Calculated properties

formula, symmetry, case, functional, remark, result, experimental value
Ni2GaO4, Fd-3m, -, r2SCAN, -, site magnetic moment (max.) 1.33 μB; spontaneous magnetization 0.51 T; magnitude of the spin polarization at the Fermi level 100 %; FM stabilisation energy against the most favourable competing order 8 meV per magnetic atom, -
KLiSi2O5, P21, -, G0W0@r2SCAN, -, theoretical difference between the direct and fundamental G0W0 band gaps without excitonic effects 0.09 eV, -
Te₁₇Se₁₂, "P1, #1", (100) surface plane, r2SCAN+rVV10, perhaps lowered by a distortion, surface energy 0.21 J/m^2, -
ZrPt8, I4/mmm, -, r2SCAN, -, average volume per atom 15.7 Å3/atom, -
CoBe₃, "I4/mmm, #139", -, "r2SCAN+DMFT at 600 K with a fixed double counting, paramagnetic", -, "paramagnetic DMFT band gap 0.0 eV; DFT+DMFT mass enhancement factor 1.47; linear specific-heat coefficient γ (DMFT, per f.u.) 4.8 mJ/(mol K²); maximum instantaneous local moment along a single axis (DMFT) 1.23 μB; maximum single-axis long-lived local moment of the paramagnetic phase from DMFT 0.22 μB", -
Cr₉CoB₆, "I4/m, #87", -, r2SCAN, -, shear elastic modulus 192.3 GPa; elastic modulus (E) 439 GPa, -
Ba₂ZnTeO₆, "Fm-3m, #225", -, AFQMC on cohesion (against r2SCAN), -, AFQMC correction to the cohesive energy -0.03 eV per atom, -
RbCu₂Br₃, "Cmcm, #63", -, r2SCAN, -, electronic part of the relative permittivity at the r²SCAN level 3.59, -
BaAlH5, Pna21, -, r2SCAN, -, shear elastic modulus 25 GPa; elastic modulus (E) 63 GPa, -
Rb3GaF6, Fm-3m, -, r2SCAN, -, mass density 4.00 g/cm3; energy above the convex hull of competing phases 19 meV/atom; cohesive energy per atom 4.06 eV per atom, -
La₂Pt₂O₇, "Fd-3m, #227", -, r2SCAN, -, mass density 8.85 g/cm3; energy above the convex hull of competing phases 1 meV/atom; cohesive energy per atom 5.68 eV per atom, -
Li₂Mn₃F₈, "R-3m, #166", -, r2SCAN+U, -, formation energy per atom -2.96 eV per atom, -
Sn₄GeTe₄Se, "R3m, #160", -, HSE06+D3, -, average volume per atom 28.9 Å3/atom, -
Ti₃FeAs₂, "P-4m2, #115", -, r2SCAN, -, K0 146 GPa, -
ω-Zr, "P6/mmm, #191", (21-30) surface plane, r2SCAN, -, electron work function 3.79 eV, Zr (P63/mmc): work function 3.93 eV (photoelectric)
Sc₄TaN₅, "Immm, #71", -, r2SCAN, -, formation energy per atom -2.03 eV per atom, -